Calculated properties

- Al2B4N5As in Cm: DFT-r2SCAN (remark: doubtful: it includes the strain energy of another functional's geometry) formation energy -0.70 eV per atom
- HgSeWO6 in P-42_1m, No. 113: rev-vdW-DF2 formation energy -1.31 eV per atom
- tungsten mononitride in P6_3/mmc, No. 194: PET-OMAD-S (machine-learned potential) formation energy -0.37 eV per atom; vs experiment: WN (δ, WC-type, P-6m2): formation enthalpy -24.5 kJ/mol (298 K)
- TiNbGe2Si2 in C2, No. 5: PET-OMAD-S (machine-learned potential) formation energy -0.56 eV per atom